Task: estimate the hybrid DFT (HSE06) result for neutral antisite germanium on the tantalum sublattice (Ge_Ta) in Ta₆AlGe (space group Pm-3) (32-site supercell, all Δμ = 0 relative to the elemental phases) (remark: doubtful: it includes the strain energy of another functional's geometry).
Answer: formation energy -0.48 eV